formula; system; functional; calculated smallest direct gap [eV]; strain energy [meV per atom]; uniaxial stress σ (positive in tension) [GPa]
stannite-type Cu2CdSiTe4; under uniaxial strain of -1% in the [100] direction; HSE06; 1.302; 0.360; -0.404